Cu2BeGeSe4 (No. 82) by r²SCAN+rVV10 -> mass density 5.44 g/cm^3, formation energy ΔE_cp relative to the most competing phases 7 meV/atom, E_coh 3.82 eV atom⁻¹